Simulation summary

Formula & Symmetry & Case & Method & Remark & Result \\
\hline
CH$_{3}$CH(CH$_{3}$)CH$_{3}$* formation via Ru(CH$_{3}$CH(CH$_{2}$)CH$_{3}$)Cl(CO)$_{3}$* + H* → RuCl(CO)$_{3}$* + CH$_{3}$CH(CH$_{3}$)CH$_{3}$* on the RuAl(100) surface terminated by aluminum & - & - & rev-vdW-DF2 & this method missed its lab check & activation barrier from the separately adsorbed reactants 1.56 eV \\
dimer-to-monomer reaction (AlBr$_{3}$)2 → AlBr$_{3}$ + AlBr$_{3}$ in the vapor phase & - & - & B2GP-PLYP-D3(BJ)//ωB97X-D3(BJ) & not checked against measurements & bond dissociation energy at 0 K 1.31 eV \\
ZnO & - & Ga$_{Zn}$ center, [defect] = 1×10²⁰ cm⁻³, q = +1, ignoring scattering from mobile carriers & r²SCAN + T-matrix and Boltzmann transport & this method missed its lab check on dopants that give free carriers; the defect's scattering is probably a little low & mean phonon-defect scattering rate (1.5 THz) 0.53 ns⁻¹; mean phonon-defect scattering rate (2 THz) 1.5 ns⁻¹; mean phonon-defect scattering rate (3 THz) 11 ns⁻¹; mean phonon-defect scattering rate (4 THz) 15 ns⁻¹ \\
neutral complex [NbO(C$_{2}$H$_{4}$NO$_{2}$)(OH)$_{2}$(H$_{2}$O)] in water & - & distorted octahedral, singlet, ligand bound by 1 amine N and 1 carboxyl O; ligand, in any protonation state: glycinate & B3LYP-D4/C-PCM with no outer waters & - & bond length from Nb to the ligand's carboxyl O 2.099 Å; bond length from Nb to the ligand's amine N 2.331 Å; bond length from Nb to oxo 1.728 Å; bond length from Nb to hydroxide 1.945 Å; bond length from Nb to water 2.439 Å \\
O vacancy near the interface of Hf$_{0.5}$Zr$_{0.5}$O$_{2}$ on SiO$_{2}$ on Si(001) & - & 4.6 Å into the amorphous Hf0.5Zr0.5O2 from interface 2, the first interface of SiO2 with Hf0.5Zr0.5O2, total charge +1, reaction: H in the O vacancy → the vacancy + H on a nearby anion & r²SCAN + transition-state theory with a kT/h prefactor & one path at one site in one model; an end point may not be fully relaxed; the end differs between HSE06 and r2SCAN; not checked against measurements & log10 of the zero-point-corrected reverse rate per second (at 125 °C) 11.0; log10 of the zero-point-corrected reverse rate per second (at 400 °C) 12.0 \\
SiMe3(NMe2) adsorbed on α-cristobalite SiO2(101) with 4.9 F per nm² & - & coverage 0.61 × 10¹⁴ cm⁻², molecular state & r²SCAN+rVV10 & - & net Bader charge on the adsorbate 0.11 e; vacuum level shift on adsorption -1.04 eV \\
amorphous MoO3 with 4.1 OH per nm² (a model of molybdenum's native oxide) versus amorphous HfO2 with 6.7 OH per nm² & - & initial uptake of MoO2Cl2 after the inhibitor butylphosphonic acid (100 Pa; a layer with a one-molecule gap in each cell wherever it stays), precursor at 10 Pa & transition-state theory on optB88-vdW//r²SCAN+rVV10 (no better than guessing on published processes) & r2SCAN+rVV10 missed its lab check on sticking probabilities; first steps on ideal surfaces, not a film's selectivity; one patch of a glass that a learned potential made; the limits are for a further step that takes 1 s or no time; this approach missed its lab check on selectivity; uptake on HfO2 is rough; uptake on oxidised Mo is rough & lower limit of log10 of the uptake rate on oxidised Mo over that on HfO2 (250 °C) -3.2; lower limit of log10 of the uptake rate on oxidised Mo over that on HfO2 (400 °C) -3.1; lower limit of log10 of the uptake rate on oxidised Mo over that on HfO2 (550 °C) -2.6; upper limit of log10 of the uptake rate on oxidised Mo over that on HfO2 (250 °C) -0.3; upper limit of log10 of the uptake rate on oxidised Mo over that on HfO2 (400 °C) -0.2; upper limit of log10 of the uptake rate on oxidised Mo over that on HfO2 (550 °C) -0.2 \\
cubic Y2O3 & Ia-3 & vacancy of O next to a vacancy of Y, in its lowest form at each charge & HSE06 & not checked against measurements & change in formation energy at a hydrostatic volume change of -1.5% (charge -1, Fermi level at the valence band top) 96 meV; change in formation energy at a hydrostatic volume change of +1.5% (charge -1, Fermi level at the valence band top) -114 meV; change in formation energy at -2% biaxial strain in the (001) plane in the most favourable orientation (charge -1, Fermi level at the valence band top) 3 meV; change in formation energy at +2% biaxial strain in the (001) plane in the most favourable orientation (charge -1, Fermi level at the valence band top) -319 meV; change in formation energy at -1% strain under uniaxial stress along [110] in the most favourable orientation (charge -1, Fermi level at the valence band top) -40 meV; change in formation energy at +1% strain under uniaxial stress along [110] in the most favourable orientation (charge -1, Fermi level at the valence band top) -85 meV \\
NHN* dissociation to NH* + N* at the (111) surface of molybdenum & - & - & optB88-vdW//rev-vdW-DF2 & not checked against measurements & reaction energy (each species adsorbed separately) -1.96 eV \\
amorphous Ta2O5 with 4.7 OH per nm² & - & reaction O-[C3H9Si]* + Hf(NMe2)4 → O-Hf(NMe2)3* + [C3H9Si]NMe2 (Hf(NMe2)4 = tetrakis(dimethylamido)hafnium) at a full inhibitor layer of (dimethylamino)trimethylsilane (bound by SiMe3(NMe2) + H* → SiC3H9* + C2H7N; 3.9 per nm²), less one molecule per cell,, 1.27 nm² cell, gas at 10 Pa & transition-state theory on HSE06-D3(BJ)//r²SCAN+rVV10 & not checked against measurements; from a constrained structure, not a true saddle; one patch of a glass that a learned potential made; the slab has a lower form; with estimated vibrations & log10 of the net rate per site in s⁻¹, ignoring competing reactions (150 °C) -24.2; log10 of the net rate per site in s⁻¹, ignoring competing reactions (250 °C) -20.7; log10 of the net rate per site in s⁻¹, ignoring competing reactions (350 °C) -18.2 \\
rutile SnO$_{2}$ & - & Fe$_{Sn}$ center, charge 0, spin 2, about D2h symmetry, nucleus: Sn with 6 O at 2.04 to 2.08 Å, 3.7 Å from the atom with the most spin, mean of 4 alike & PBEsol on HSE06 geometries & the isotropic part lacks core polarization & isotropic ¹¹⁹Sn hyperfine coupling a -52.1 MHz; axial ¹¹⁹Sn hyperfine coupling b (A∥ = a + 2b) -1.58 MHz \\
AlN & - & Va$_{N}$-Zn$_{Al}$ associate, lowest formation energy configuration for each q & HSE06 & not checked against measurements & transition level above valence band (+2/+1) 1.38 eV; pressure coefficient of the transition level's height above the valence band (+2/+1) -29 meV/GPa; pressure coefficient of the transition level's depth below the conduction band (+2/+1) 73 meV/GPa \\
gas-phase reaction CH3NHCN → CH3 + NHCN & - & - & ωB97M-V//PBE0-D3(BJ) & - & reaction enthalpy at 298 K 319.6 kJ/mol \\
KAu3Sn3 & Pmmn & r2SCAN structure, axes a < b < c & r²SCAN + Boltzmann transport with a constant mean free path & not checked against measurements & transverse orbital magnetoresistance Δρ/ρ (averaged over three axes, with field times mean free path at 100 T nm) 2.9 %; transverse orbital magnetoresistance Δρ/ρ (averaged over three axes, with field times mean free path at 1000 T nm) 61 %; longitudinal orbital magnetoresistance Δρ/ρ (averaged over three axes, with field times mean free path at 100 T nm) 1.6 %; longitudinal orbital magnetoresistance Δρ/ρ (averaged over three axes, with field times mean free path at 1000 T nm) 26 % \\
aqueous 1:1 reaction between [Ge(OH)$_{6}$]²⁻ and neutral H$_{3}$PO$_{4}$ yielding [Ge(HPO$_{4}$)(OH)$_{4}$]²⁻ with loss of 2 H$_{2}$O & - & ligand, in any protonation state: phosphate & LC-ωPBE-D3(BJ)/SMD//B3LYP-D4 with no outer waters & not checked against measurements, and ωB97M-V/SMD's mean absolute error on binding constants is 8.1 log units & log10 of the equilibrium constant at 25 °C 25.0 \\
reaction Ni(acac)2* → Ni(CH3C(O)CC(CH3)O)(acac)* + H* on Al/Ni-terminated NiAl(110) precovered with 1.2 acac per nm² & - & 1.64 nm² cell, acac: acetylacetonate & RPBE//rev-vdW-DF2 & any barrier to entering the layer is left out & energy of the transition state relative to the gas-phase reactant 2.69 eV \\
bare Pt(111) surface & - & reaction MoCp2H2 → MoH2(C5H5)* + C5H5* (MoCp2H2 = bis(cyclopentadienyl)dihydridomolybdenum), 1.07 nm² slab cell, gas phase at 10 Pa & transition-state theory on r²SCAN+rVV10 & this method missed its lab check on sticking probabilities; a higher saddle may lie on the way; its electronic state is in doubt; the adsorbed molecule has a nearly broken bond; the path was followed in a higher electronic state & log10 of the net rate per site in s⁻¹, ignoring competing reactions (150 °C) 4.2; log10 of the net rate per site in s⁻¹, ignoring competing reactions (250 °C) 4.2; log10 of the net rate per site in s⁻¹, ignoring competing reactions (350 °C) 4.1; log10 of the net rate per site in s⁻¹, ignoring competing reactions (450 °C) 4.1 \\
H-covered diamond(111) & - & reaction CH3(g) + H* → CH4(g) (abstraction by a radical) at a surface C atom, 0.88 nm² cell & transition-state theory on HSE06-D3(BJ)//r²SCAN+rVV10 & r2SCAN+rVV10 missed its lab check on barriers & log10 of the rate of crossing the barrier in s⁻¹ (from the gas at 1 Torr, per free site, 700 °C) 2.5; log10 of the rate of crossing the barrier in s⁻¹ (from the gas at 1 Torr, per free site, 900 °C) 2.8; log10 of the rate of crossing the barrier in s⁻¹ (from the gas at 1 Torr, per free site, 1100 °C) 3.0 \\
gas-phase reaction TiCl3(acac) → TiCl2(acac) + Cl & - & acac: acetylacetonato & a collision-limit estimate on PBE0-D3(BJ) & not checked against measurements & log10 of an upper bound on the high-pressure rate constant in s⁻¹ (200 °C) -14.9; log10 of an upper bound on the high-pressure rate constant in s⁻¹ (300 °C) -9.4; log10 of an upper bound on the high-pressure rate constant in s⁻¹ (400 °C) -5.5 \\
ferroelectric orthorhombic ZrO$_{2}$ & - & K$_{i}$ center & DD-RSH-CAM & a lower state may be missing; the carriers may be the host's own; a further charge may be stable; this method missed its lab check & highest stable charge 1 e; lowest stable charge 0.00 e \\
amorphous oxide with a metal composition of In:Ga:Zn = 3:1:2 & - & Zn atom (bonded to 6 O at 2.07 to 2.43 Å), defect-free quenched configuration #6 & r2SCAN & such values missed their lab check; a learned potential made the glass & quadrupole coupling C_Q of ⁶⁷Zn 15.8 MHz; field-gradient asymmetry η 0.35 \\
the gas-phase reaction [WF5]2 → 2 WF5 & - & - & PBE0-D3(BJ) & not checked against measurements; a ground state's spin is unsure & dissociation enthalpy at 298 K 126.4 kJ/mol; reaction entropy at 298 K and 1 bar 215 J/(mol K) \\
amorphous ternary oxide containing gallium and zinc in a mole ratio of 1 to 2 & - & Ga atom (bonded to 4 O at 1.82 to 1.92 Å), defect-free quenched configuration #1 & HSE06 on r²SCAN geometries & such values missed their lab check; a learned potential made the glass & quadrupole coupling C_Q of ⁷¹Ga 16.7 MHz \\
tetragonal P4mm BaTiO$_{3}$(001) ferroelectric capacitor with Ir(001) electrodes under short-circuit boundary conditions & - & 16 cation planes thick, ending in TiO2 below and BaO above, fcc Ir strained to fit the film, abrupt single-domain model, polarized toward the top interface & PBEsol on r²SCAN+rVV10 geometries & the same calculation in HSE06 missed its lab check & electron barrier (interface that the polarization points away from) 0.30 eV; electron barrier (interface that the polarization points toward) 0.76 eV; hole barrier (interface that the polarization points away from) 1.53 eV; hole barrier (interface that the polarization points toward) 1.07 eV \\
Al$_{0.75}$Sc$_{0.25}$N (wurtzite), Hf content 6.25% of cation sites, compensating cation vacancies 2.08% of cation sites & - & (0001) epitaxial film, -1% biaxial strain, alloy modeled by one Al$_{32}$Sc$_{12}$Hf$_{3}$N$_{48}$ SQS & r2SCAN & not checked against measurements & longitudinal sound speed along c at open circuit 8.39 km/s \\
second intermediate in the aqueous cleavage of the Si-O bond of SiF3-OSi(OSiH3)3 (a cluster model of SiO2) by water & - & 3 further explicit waters, in pure water, associative path; at this point: adduct & B3LYP-D4/C-PCM & - & Si-O distance (bond to the leaving group) 1.659 Å \\
amorphous InGaZnO4 of low density (5.53 g/cm³) & - & H atom (neighbours Zn at 1.75 Å (which has 2 O), In at 1.80 Å (5 O); nearest O at 2.67 and 2.70 Å) at an O vacancy holding one H (charge -1; as H on metal; the missing O was bonded to 2 In, 1 Ga and 1 Zn; nearest metals Zn at 1.6 Å, In at 2.0 Å, In at 2.7 Å, Ga at 3.3 Å and Zn at 3.4 Å) & HSE06 on r²SCAN geometries & such values missed their lab check, which had only other elements; a learned potential made the glass; metals trap two of the electrons, and in HSE06 such forms are almost never as stable as charge +1; includes a lasting rearrangement of the glass & quadrupole coupling C_Q of ²H 0.061 MHz; field-gradient asymmetry η 0.34 \\
gaseous Zn(OH)(Me-amd) & - & name: (N,N'-dimethylacetamidinato)(hydroxo)zinc & B2GP-PLYP-D3(BJ)//ωB97X-D3(BJ) & not checked against measurements & vertical ionization energy 7.91 eV; adiabatic ionization energy 7.70 eV \\
bare Ru(0001) & - & reaction [C4H7O]* + MoCl5 → Cl* + [C4H7O]MoCl4* at a full inhibitor layer of butanal (bound by butanal → C4H7O* + ½ H2; 3.8 per nm²), 1.57 nm² cell & r²SCAN+rVV10 & not checked against measurements; from a constrained structure, not a true saddle; the top may be a constrained point on the way into the layer & transition-state energy (relative to the separated reactants) -1.43 eV \\
fluorinated monoclinic HfO2(001), with 7.6 bridging F per nm² & - & etch step *HfF2 + HCl(g) → *HfF2-Cl + H (on 1 O) (HCl splitting its H-Cl bond), 1.06 nm^2 surface supercell & r²SCAN+rVV10 & not checked against measurements; the surface is metastable, as it has a lower form & reaction energy (from the separated reactants to the product) -1.43 eV \\
sinoite (Si$_{2}$ON$_{2}$) & - & B$_{Si}$ center, best-case growth conditions for incorporation, μ_B = -1.72 eV and μ_Si = -1.69 eV with the elemental standard states as zero & r²SCAN with HSE06 band edges & not checked against measurements & formation energy with Fermi level at valence band top (charge -1) 4.88 eV; formation energy with Fermi level in mid gap 1.58 eV \\
amorphous Ga-Zn oxide (Ga:Zn = 2:1) & - & Ga atom (bonded to 4 O at 1.84 to 1.87 Å), defect-free, quenched sample 1 & r²SCAN with semicore states & such values missed their lab check; a learned potential made the glass & quadrupole coupling C_Q of ⁷¹Ga 21.6 MHz \\